Computed values

- Ti4Nb2C3N3 in Pm, +1.6% biaxial strain in the (001) plane, other dimensions held: DFT-PBE DOS within ~0.4 eV of EF 0.347 states/eV per atom
- copper thiophosphate in Pm, no. 6, +1.6% biaxial strain in the (001) plane: DFT (LDA) DOS within ~0.2 eV of EF 0.379 states/eV per atom, strain energy 4.890 meV atom⁻¹, mean biaxial stress (tension positive) 2.865 GPa